{"compound": "NH₂/NH-terminated β-Si₃N₄(0001) with 6.0 NH₂ nm⁻² and 6.0 NH nm⁻²", "system": "surface N atom (bonded to H and Si, and to Si of the adsorbate; donating an H bond to N; level with the adsorbate-free surface's top heavy atom) beside the adsorbed product of the step N-H* + N-SiH3* → (N)2SiH2* + H2 (earlier: SiH3(NiPr2) binds at N-H and loses NiPr2 as HNiPr2), coverage 0.67 per nm²", "method": "r²SCAN+rVV10", "remark": "the product may have lower forms", "N-H bond distance [angstrom]": 1.01, "N-Si bond distance [angstrom]": 1.72, "N–Si(ads) bond length [angstrom]": 1.74, "H···N distance as donor D in D–H···N [angstrom]": 2.26}
{"compound": "amorphous SiO₂ with 4.1 OH groups/nm²", "system": "N atom (in C6H6N; bonded to H and C, and to Si of the surface) of the adsorbed product of the step OH* + aniline → NHPh* + H2O, coverage 0.69 per nm²", "method": "r²SCAN+rVV10", "remark": "one small patch, and a learned potential made the glass; the surface is metastable, as it has a lower form; the product may have lower forms", "N-H bond distance [angstrom]": 1.01, "N-C bond distance [angstrom]": 1.40, "N(adsorbate)-Si(surface) bond distance [angstrom]": 1.71, "perpendicular height above the outermost heavy atom of the adsorbate-free substrate [angstrom]": -0.2}